Simulation summary

Nb2SeS3Br4 in Cm, sheet, 3 layers by r2SCAN+D3(BJ) => EA 4.24 eV
hexagonal KCaCO₃F in P6̄m2, No. 187, (112̄0) slab, 7.7 Å film by r2SCAN+D3(BJ)-ATM => EA 1.40 eV